LiCa2La3Co3Cu3 in C2 | LDA (remark: doubtful: it includes the strain energy of another functional's geometry) | enthalpy of mixing ΔH_mix from the Amm2 end members CaLaCoCu and LiLaCoCu: 13.21 meV/atom